Simulation summary

Mg2Pd5In (Pbam) | r²SCAN | volume: 15.8 Å³ per atom
Ba2GaN (Pnma) | r2SCAN+rVV10 | field gradient Vzz (Ga): -15.7 ×10²¹ V/m² | field gradient's asymmetry (Ga): 0.11 | quadrupole coupling size (Ga): 65.1 MHz | highest NQR line (Ga): 32.6 MHz | field gradient Vzz (N): 0.99 ×10²¹ V/m² | field gradient's asymmetry (N): 0.61
SrRhC2 (P41) | r²SCAN | absorption of a small sphere in water (400 to 700 nm): 16 μm²/μm³ | absorption of a small sphere in water (700 to 1350 nm): 9.9 μm²/μm³
SrCu6Zn6 (Immm) | r²SCAN | interband ε2 (3 eV): 6.7 | interband ε2 (5 eV): 4.9